r²SCAN run on TiPt₅Ga (P4/mmm) finished: plasma frequency = 4.08 eV, Fermi-surface rms average of vF = 5.31 ×10⁵ m/s, figure of merit ρ0λ = 18.9 ×10⁻¹⁶ Ω m², lowest Drude plasma frequency = 3.02 eV, ħω_p (max) = 4.51 eV, resistivity scaling figure of merit ρλ for the best axis = 15.6 ×10⁻¹⁶ Ω m²
r2SCAN+rVV10 run on Cu₂SiTe₄ (I4̄2m) finished: plasma frequency = 3.30 eV, Fermi-surface rms average of vF = 4.33 ×10⁵ m/s, figure of merit ρ0λ = 21.6 ×10⁻¹⁶ Ω m², lowest Drude plasma frequency = 3.11 eV, ħω_p (max) = 3.66 eV, resistivity scaling figure of merit ρλ for the best axis = 18.0 ×10⁻¹⁶ Ω m²
r²SCAN run on NiZn₂Al (P6₃/mmc) finished: plasma frequency = 6.53 eV, Fermi-surface rms average of vF = 9.82 ×10⁵ m/s, figure of merit ρ0λ = 11.6 ×10⁻¹⁶ Ω m², lowest Drude plasma frequency = 5.62 eV, ħω_p (max) = 6.95 eV, resistivity scaling figure of merit ρλ for the best axis = 10.6 ×10⁻¹⁶ Ω m²
r²SCAN run on ordered Pd₂Sn₀.₅Si₀.₅ (Pnma) finished: plasma frequency = 3.83 eV, Fermi-surface rms average of vF = 6.69 ×10⁵ m/s, figure of merit ρ0λ = 23.6 ×10⁻¹⁶ Ω m², lowest Drude plasma frequency = 3.62 eV, ħω_p (max) = 4.07 eV, resistivity scaling figure of merit ρλ for the best axis = 20.1 ×10⁻¹⁶ Ω m²
r²SCAN run on Zr₃WMn₈ (P1) finished: plasma frequency = 1.50 eV, Fermi-surface rms average of vF = 1.44 ×10⁵ m/s, figure of merit ρ0λ = 34.2 ×10⁻¹⁶ Ω m², lowest Drude plasma frequency = 1.35 eV, ħω_p (max) = 1.67 eV, resistivity scaling figure of merit ρλ for the best axis = 27.3 ×10⁻¹⁶ Ω m²
r²SCAN run on Y₄Cu₃O₄S₄ (I4̄2m) finished: plasma frequency = 1.49 eV, Fermi-surface rms average of vF = 1.83 ×10⁵ m/s, figure of merit ρ0λ = 42.4 ×10⁻¹⁶ Ω m², lowest Drude plasma frequency = 0.84 eV, ħω_p (max) = 1.73 eV, resistivity scaling figure of merit ρλ for the best axis = 31.2 ×10⁻¹⁶ Ω m²
r²SCAN run on ZrSi₂ (zirconium disilicide) (Fddd) finished: plasma frequency = 5.58 eV, Fermi-surface rms average of vF = 7.93 ×10⁵ m/s, figure of merit ρ0λ = 13.1 ×10⁻¹⁶ Ω m², lowest Drude plasma frequency = 5.29 eV, ħω_p (max) = 5.87 eV, resistivity scaling figure of merit ρλ for the best axis = 11.3 ×10⁻¹⁶ Ω m²
r²SCAN run on cubic Laves phase YCo₂ finished: plasma frequency = 3.10 eV, Fermi-surface rms average of vF = 2.35 ×10⁵ m/s, figure of merit ρ0λ = 15.7 ×10⁻¹⁶ Ω m², degree of spin polarization of the current = 37 %
r²SCAN run on CrV₂Te₄ (Cm) finished: plasma frequency = 1.54 eV, Fermi-surface rms average of vF = 2.59 ×10⁵ m/s, figure of merit ρ0λ = 60.3 ×10⁻¹⁶ Ω m², lowest Drude plasma frequency = 1.05 eV, ħω_p (max) = 1.98 eV, resistivity scaling figure of merit ρλ for the best axis = 31.4 ×10⁻¹⁶ Ω m²
r2SCAN+U run on Ag₂NiNpO₆ (R3̄) finished: plasma frequency = 0.88 eV, Fermi-surface rms average of vF = 0.93 ×10⁵ m/s, figure of merit ρ0λ = 66.6 ×10⁻¹⁶ Ω m², lowest Drude plasma frequency = 0.70 eV, ħω_p (max) = 0.95 eV, resistivity scaling figure of merit ρλ for the best axis = 58.0 ×10⁻¹⁶ Ω m²
r²SCAN run on Ho2Mo3Si4 (P21/c) finished: plasma frequency = 1.48 eV, Fermi-surface rms average of vF = 2.20 ×10⁵ m/s, figure of merit ρ0λ = 55.1 ×10⁻¹⁶ Ω m², lowest Drude plasma frequency = 1.36 eV, ħω_p (max) = 1.59 eV, resistivity scaling figure of merit ρλ for the best axis = 48.6 ×10⁻¹⁶ Ω m²
r²SCAN run on Mn₈Ga₄CN₃ (P3̄m1) finished: plasma frequency = 2.27 eV, Fermi-surface rms average of vF = 2.32 ×10⁵ m/s, figure of merit ρ0λ = 24.6 ×10⁻¹⁶ Ω m², lowest Drude plasma frequency = 1.50 eV, ħω_p (max) = 2.56 eV, resistivity scaling figure of merit ρλ for the best axis = 19.7 ×10⁻¹⁶ Ω m²
r²SCAN run on ordered Sr₀.₂Ca₀.₈Zn (P4/mmm) finished: plasma frequency = 5.41 eV, Fermi-surface rms average of vF = 6.82 ×10⁵ m/s, figure of merit ρ0λ = 12.4 ×10⁻¹⁶ Ω m², lowest Drude plasma frequency = 4.79 eV, ħω_p (max) = 5.69 eV, resistivity scaling figure of merit ρλ for the best axis = 11.2 ×10⁻¹⁶ Ω m²
r²SCAN run on EuHg2In (Fm-3m) finished: plasma frequency = 5.18 eV, Fermi-surface rms average of vF = 7.65 ×10⁵ m/s, figure of merit ρ0λ = 14.7 ×10⁻¹⁶ Ω m²
r²SCAN run on Sc₅Co₄Ir (P4/mmm) finished: plasma frequency = 2.77 eV, Fermi-surface rms average of vF = 4.31 ×10⁵ m/s, figure of merit ρ0λ = 28.7 ×10⁻¹⁶ Ω m², lowest Drude plasma frequency = 1.80 eV, ħω_p (max) = 3.14 eV, resistivity scaling figure of merit ρλ for the best axis = 22.5 ×10⁻¹⁶ Ω m²
r2SCAN+rVV10 run on Ba₄As₂P (I4̄2d) finished: plasma frequency = 1.33 eV, Fermi-surface rms average of vF = 1.46 ×10⁵ m/s, figure of merit ρ0λ = 47.9 ×10⁻¹⁶ Ω m², lowest Drude plasma frequency = 1.33 eV, ħω_p (max) = 1.34 eV, resistivity scaling figure of merit ρλ for the best axis = 47.5 ×10⁻¹⁶ Ω m²
r²SCAN run on Ca8PdSn2 (C2/m) finished: plasma frequency = 1.90 eV, Fermi-surface rms average of vF = 3.57 ×10⁵ m/s, figure of merit ρ0λ = 51.8 ×10⁻¹⁶ Ω m², lowest Drude plasma frequency = 1.41 eV, ħω_p (max) = 2.24 eV, resistivity scaling figure of merit ρλ for the best axis = 35.6 ×10⁻¹⁶ Ω m²
r²SCAN run on BaMoFeP₂ (I4̄m2) finished: plasma frequency = 2.47 eV, Fermi-surface rms average of vF = 3.56 ×10⁵ m/s, figure of merit ρ0λ = 30.6 ×10⁻¹⁶ Ω m², lowest Drude plasma frequency = 1.23 eV, ħω_p (max) = 2.90 eV, resistivity scaling figure of merit ρλ for the best axis = 22.4 ×10⁻¹⁶ Ω m²
r²SCAN run on Ta₂PtC (R3̄m) finished: plasma frequency = 5.39 eV, Fermi-surface rms average of vF = 4.99 ×10⁵ m/s, figure of merit ρ0λ = 9.58 ×10⁻¹⁶ Ω m², lowest Drude plasma frequency = 3.16 eV, ħω_p (max) = 6.21 eV, resistivity scaling figure of merit ρλ for the best axis = 7.31 ×10⁻¹⁶ Ω m²
r2SCAN+U run on BiCrIrO₆ (P4₂nm) finished: plasma frequency = 0.98 eV, Fermi-surface rms average of vF = 2.23 ×10⁵ m/s, figure of merit ρ0λ = 132 ×10⁻¹⁶ Ω m², lowest Drude plasma frequency = 0.80 eV, ħω_p (max) = 1.05 eV, resistivity scaling figure of merit ρλ for the best axis = 108 ×10⁻¹⁶ Ω m²
r²SCAN run on ScNiSi (Pnma) finished: plasma frequency = 3.37 eV, Fermi-surface rms average of vF = 3.83 ×10⁵ m/s, figure of merit ρ0λ = 17.2 ×10⁻¹⁶ Ω m², lowest Drude plasma frequency = 2.38 eV, ħω_p (max) = 4.59 eV, resistivity scaling figure of merit ρλ for the best axis = 9.37 ×10⁻¹⁶ Ω m²
r²SCAN run on Ca2Ni4ZnGe3 (P-4m2) finished: plasma frequency = 4.58 eV, Fermi-surface rms average of vF = 4.69 ×10⁵ m/s, figure of merit ρ0λ = 11.5 ×10⁻¹⁶ Ω m², lowest Drude plasma frequency = 3.81 eV, ħω_p (max) = 4.92 eV, resistivity scaling figure of merit ρλ for the best axis = 9.58 ×10⁻¹⁶ Ω m²
r²SCAN run on Mg2TiAu3 (P4/mmm) finished: plasma frequency = 5.30 eV, Fermi-surface rms average of vF = 6.45 ×10⁵ m/s, figure of merit ρ0λ = 12.2 ×10⁻¹⁶ Ω m², lowest Drude plasma frequency = 3.65 eV, ħω_p (max) = 5.95 eV, resistivity scaling figure of merit ρλ for the best axis = 9.88 ×10⁻¹⁶ Ω m²
r²SCAN run on CePuH4 (P4/mmm) finished: plasma frequency = 0.74 eV, Fermi-surface rms average of vF = 1.40 ×10⁵ m/s, figure of merit ρ0λ = 163 ×10⁻¹⁶ Ω m², lowest Drude plasma frequency = 0.70 eV, ħω_p (max) = 0.76 eV, resistivity scaling figure of merit ρλ for the best axis = 160 ×10⁻¹⁶ Ω m²